Task: estimate the HSE06 result for rhombohedral boron nitride (under 4.5 GPa) (remark: doubtful).
Answer: hole effective mass (harmonic mean over directions) 0.851 m_0